DFT results

Compound & Symmetry & System & Method & Median group velocity of heat-carrying phonons along the direction of highest thermal conductivity [km s⁻¹] & Median lifetime of heat-carrying phonons along the direction of highest thermal conductivity [ps] \\
\hline
MgGa$_{4}$O$_{7}$ & C2/c & at 600 K & r2SCAN & 2.5 & 4.1 \\